First-principles data

We ran sX-LDA on a (101) film of BaCaAsF (about 8 Å thick (on the ordered crystal's own axes), with Pb for the outermost Ca) and found that its E_vac − E_VBM is 4.01 eV.
When a free-standing 2D crystal of NbPo2H (R3m, No. 160) (1L) is calculated with MS-B86bl, the E_vac − E_VBM is 4.21 eV.
When a (100) slab of cesium strontium chloride (CsSrCl3) (P4/mbm, No. 127) (15.5 Å slab) is calculated with r2SCAN+D3(BJ), the E_vac − E_VBM is 7.10 eV.
When a free-standing 2D crystal of ScAgP2Se6 (P-31c, No. 163) (number of layers: 4) is calculated with rVV10, the E_vac − E_VBM is 5.73 eV.